Calculated properties

TiIrGe (space group Ima2), 193Ir Mössbauer parameters
functional: r²SCAN
site-averaged isomer shift δ_IS (rel. to Ir metal): -0.22 mm/s

CaVMnP2 (space group I-4m2)
functional: r²SCAN
average QTAIM charge of Ca: 1.46 e
average QTAIM charge of V: 1.06 e
average QTAIM charge of Mn: 0.59 e
average QTAIM charge of P: -1.56 e

VMoP2 (space group P-3m1)
functional: r²SCAN
absorptive part of the interband relative permittivity at 3 eV: 18
absorptive part of the interband relative permittivity at 5 eV: 13

Ba2Pb(OH)6 (space group R-3)
functional: HSE
theoretical band gap E_g: 3.98 eV

Zr2ZnAl (space group P4/mmm)
functional: r²SCAN
unscreened Drude plasma energy: 3.92 eV
lowest principal unscreened plasma frequency: 2.90 eV
lowest volume plasmon energy E_p: 15.84 eV
−ε_1/ε_2 at 633 nm: 0.03
solar absorptivity of the opaque material: 43 %
visible light transmittance of a 10 nm film: 29 %

Ta6VW (space group I4/mmm)
functional: r²SCAN
V/N: 17.3 Å^3/atom

Ca2MgAg4Ga3 (space group P-4m2)
functional: r²SCAN
occupation n_4d per Ag atom: 9.8
centroid of the occupied Ag 4d PDOS (E_F = 0): -5.34 eV
occupation n_4s per Ga atom: 1.5
centroid of the occupied Ga 4s PDOS (E_F = 0): -6.34 eV
occupation n_4p per Ga atom: 2.9
centroid of the occupied Ga 4p PDOS (E_F = 0): -2.35 eV

TlAg2RhCl8 (space group P2/m)
functional: r2SCAN+rVV10
effective mass m_n* for electrons 5° away from [101]: 0.46 m₀
effective mass m_n* for electrons 8° away from [10−1]: 1.4 m₀
electron effective mass along the b axis: 1.5 m₀

C11H18Cl2N4OPdS (space group P-1)
functional: r2SCAN+rVV10
d_NN(H–C): 1.08 Å
d_NN(N–C): 1.35 Å
d_NN(O–S): 1.51 Å
d_NN(Pd–C): 1.96 Å
d_NN(Pd–Cl): 2.38 Å

FeNi6Rh (space group P4/mmm)
functional: r²SCAN
iron site moment: 3.18 μ_B
rhodium site moment: 0.83 μ_B

CeTe3 (space group Cmcm)
functional: r2SCAN+rVV10
ΔH_f: -1.15 eV/atom

Ta4FeSi3 (space group I4/mcm)
functional: r²SCAN
density of states at the Fermi energy: 0.35 per eV per atom